Simulation summary

At the HSE06 (partly with r2SCAN force constants) + T-matrix and Boltzmann transport level, B on P's site in zinc-blende InP (space group F-43m) (charge -2, no free-carrier scattering, 1e20 defects/cm³, 300 K, relaxation-time approximation) (remark: the same calculation in r2SCAN missed its lab check on dopants that give free carriers; the defect's scattering is probably a little low) shows a phonon frequency at 50% cumulative lattice thermal conductivity of 1.4 THz and a phonon MFP Λ at κ_cum/κL = 50% of 770 nm.

According to PBEsol (partly with r2SCAN force constants) + T-matrix and Boltzmann transport, phosphorus incorporated on the oxygen sublattice in monoclinic Ga2O3 (threefold (two tetrahedral Ga neighbors) O site, charge +1, P relaxed off the site, no free-carrier scattering, 1e20 defects/cm³, 300 K, relaxation-time approximation) (remark: the same calculation in r2SCAN missed its lab check on dopants that give free carriers; the defect's scattering is probably a little low) has a phonon frequency at 50% cumulative lattice thermal conductivity of 1.9 THz and a phonon MFP Λ at κ_cum/κL = 50% of 78 nm.

According to HSE06 (partly with r2SCAN force constants) + T-matrix and Boltzmann transport, lithium incorporated on the zinc sublattice in ZnO (charge -1, no free-carrier scattering, 1e20 defects/cm³, 300 K, relaxation-time approximation) (remark: the same calculation in r2SCAN missed its lab check on dopants that give free carriers; the defect's scattering is probably a little low) has a phonon frequency at 50% cumulative lattice thermal conductivity of 1.9 THz and a phonon MFP Λ at κ_cum/κL = 50% of 190 nm.

At the r2SCAN + T-matrix and Boltzmann transport level, a molybdenum substitutional in Ge (neutral, 2 unpaired electrons, 1e20 defects/cm³, 300 K, relaxation-time approximation) (remark: this method missed its lab check; leaves out scattering by the defect's spin or reorientation) shows a phonon frequency at 50% cumulative lattice thermal conductivity of 1.1 THz and a phonon MFP Λ at κ_cum/κL = 50% of 570 nm.

At the r2SCAN + T-matrix and Boltzmann transport level, a cobalt substitutional in diamond (C) (charge +1, no free-carrier scattering, 1e20 defects/cm³, 300 K, relaxation-time approximation) (remark: this method missed its lab check on dopants that give free carriers) shows a phonon frequency at 50% cumulative lattice thermal conductivity of 9.3 THz and a phonon MFP Λ at κ_cum/κL = 50% of 260 nm.

At the r2SCAN + T-matrix and Boltzmann transport level, Zn on Si's site in 3C-SiC (space group F-43m) (neutral, 2 unpaired electrons, 1e20 defects/cm³, 300 K, relaxation-time approximation) (remark: this method missed its lab check; leaves out scattering by the defect's spin or reorientation; may not be converged in the phonon mesh; rough, as its spin state depends on the k-points) shows a phonon frequency at 50% cumulative lattice thermal conductivity of 1.9 THz and a phonon MFP Λ at κ_cum/κL = 50% of 2700 nm.

At the r2SCAN + T-matrix and Boltzmann transport level, Ga on Al's site in wurtzite AlN (space group P63mc) (neutral, 1e20 defects/cm³, 300 K, relaxation-time approximation) (remark: this method missed its lab check) shows a phonon frequency at 50% cumulative lattice thermal conductivity of 3.5 THz and a phonon MFP Λ at κ_cum/κL = 50% of 440 nm.

According to HSE06 (partly with r2SCAN force constants) + T-matrix and Boltzmann transport, an interstitial boron atom in GaN (charge +3, no free-carrier scattering, 1e20 defects/cm³, 300 K, relaxation-time approximation) (remark: the same calculation in r2SCAN missed its lab check on dopants that give free carriers; the defect's scattering is probably a little low; from a small supercell, whose images affect the defect strongly) has a phonon frequency at 50% cumulative lattice thermal conductivity of 1.4 THz and a phonon MFP Λ at κ_cum/κL = 50% of 970 nm.